First-principles data

At the transition-state theory with Eckart tunneling on ωB97M-V//ωB97X-D3(BJ) level, the vapor-phase addition of N₂H₄ to MoO₂(C5H7O2)2 to form MoO(NH₂NH)(C5H7O2)2(OH) (acac: acetylacetonate) (remark: not checked against measurements; part of the path wasn't followed, so the barrier may be higher; may be far slower at low pressure) shows a log10 rate constant (cm3 molecule-1 s-1, 100 °C, high-P limit) of -30.5, a log10 rate constant (cm3 molecule-1 s-1, 200 °C, high-P limit) of -27.4, a log10 rate constant (cm3 molecule-1 s-1, 300 °C, high-P limit) of -25.3 and a log10 rate constant (cm3 molecule-1 s-1, 400 °C, high-P limit) of -23.8.
At the transition-state theory with Eckart tunneling on ωB97M-V//ωB97X-D3(BJ) level, the insertion SiCl₄(g) + GeH₂(g) → GeH₂ClSiCl₃(g) (remark: this method missed its lab check on rates; may be far slower at low pressure) shows a log10 rate constant (cm3 molecule-1 s-1, 100 °C, high-P limit) of -15.8, a log10 rate constant (cm3 molecule-1 s-1, 200 °C, high-P limit) of -15.3, a log10 rate constant (cm3 molecule-1 s-1, 300 °C, high-P limit) of -15.0 and a log10 rate constant (cm3 molecule-1 s-1, 400 °C, high-P limit) of -14.7.
According to transition-state theory with Eckart tunneling on PBE0-D3(BJ)//ωB97X-D3(BJ), the vapor-phase conversion of InF₃ and SiCl(CH₃)₃ into InClF₂ and SiF(CH₃)₃ by exchange of ligands (remark: not checked against measurements; overstated, as the saddle lies below the reactants) has a log10 rate constant (cm3 molecule-1 s-1, 100 °C, high-P limit) of -10.0, a log10 rate constant (cm3 molecule-1 s-1, 200 °C, high-P limit) of -10.8, a log10 rate constant (cm3 molecule-1 s-1, 300 °C, high-P limit) of -11.5 and a log10 rate constant (cm3 molecule-1 s-1, 400 °C, high-P limit) of -11.9.
According to transition-state theory with Eckart tunneling on PW6B95-D3(BJ)//ωB97X-D3(BJ), the insertion SiH₃N(CH₃)₂(g) + GeH₂(g) → CH₃N(CH₃)SiH₂GeH₃(g) (remark: the same calculation in ωB97M-V missed its lab check on rates; part of the path wasn't followed, so the barrier may be higher; overstated, as the saddle lies below the reactants; may be far slower at low pressure) has a log10 rate constant (cm3 molecule-1 s-1, 100 °C, high-P limit) of -9.4, a log10 rate constant (cm3 molecule-1 s-1, 200 °C, high-P limit) of -9.4, a log10 rate constant (cm3 molecule-1 s-1, 300 °C, high-P limit) of -9.5 and a log10 rate constant (cm3 molecule-1 s-1, 400 °C, high-P limit) of -9.8.
According to transition-state theory with Eckart tunneling on r²SCAN-D4//ωB97X-D3(BJ), the gas-phase silylation SnCl2 + SiH2Cl2 → Sn(SiHCl2)Cl + HCl (remark: not checked against measurements) has a log10 rate constant (cm3 molecule-1 s-1, 100 °C, high-P limit) of -30.7, a log10 rate constant (cm3 molecule-1 s-1, 200 °C, high-P limit) of -27.2, a log10 rate constant (cm3 molecule-1 s-1, 300 °C, high-P limit) of -25.0 and a log10 rate constant (cm3 molecule-1 s-1, 400 °C, high-P limit) of -23.3.
According to transition-state theory with Eckart tunneling on ωB97M-V//ωB97X-D3(BJ), the gas-phase abstraction Cu(P(CH3)3)(acac) + NH2 → Cu(P(CH2)(CH3)2)(acac) + NH3 (acac: acetylacetonate) (remark: not checked against measurements; overstated, as the saddle lies below the reactants) has a log10 rate constant (cm3 molecule-1 s-1, 100 °C, high-P limit) of -12.7, a log10 rate constant (cm3 molecule-1 s-1, 200 °C, high-P limit) of -13.1, a log10 rate constant (cm3 molecule-1 s-1, 300 °C, high-P limit) of -13.3 and a log10 rate constant (cm3 molecule-1 s-1, 400 °C, high-P limit) of -13.4.
According to transition-state theory with Eckart tunneling on PW6B95-D3(BJ)//ωB97X-D3(BJ) (ωB97X-V for some structures), the vapor-phase conversion of MoBr₄ and Al(CH₃)₃ into Mo(CH₃)Br₃ and Al(CH₃)₂Br by exchange of ligands (remark: not checked against measurements; in ωB97M-V at 300 °C it's limited by collisions, so only an upper bound; one step's saddle wasn't found in DFT; overstated, as the saddle lies below the reactants) has a log10 rate constant (cm3 molecule-1 s-1, 100 °C, high-P limit) of -9.6, a log10 rate constant (cm3 molecule-1 s-1, 200 °C, high-P limit) of -9.5, a log10 rate constant (cm3 molecule-1 s-1, 300 °C, high-P limit) of -9.5 and a log10 rate constant (cm3 molecule-1 s-1, 400 °C, high-P limit) of -9.7.
According to transition-state theory with Eckart tunneling on r²SCAN-D4//ωB97X-D3(BJ), the gas-phase addition reaction Rh[MeC(NMe)2](CO)₂ + GeH₄ → RhH[MeC(NMe)2](GeH₃)(CO)₂ (Me-amd: N,N'-dimethylacetamidinate) (remark: the same calculation in ωB97M-V missed its lab check on rates; may be far slower at low pressure) has a log10 rate constant (cm3 molecule-1 s-1, 100 °C, high-P limit) of -18.8, a log10 rate constant (cm3 molecule-1 s-1, 200 °C, high-P limit) of -17.7, a log10 rate constant (cm3 molecule-1 s-1, 300 °C, high-P limit) of -17.0 and a log10 rate constant (cm3 molecule-1 s-1, 400 °C, high-P limit) of -16.4.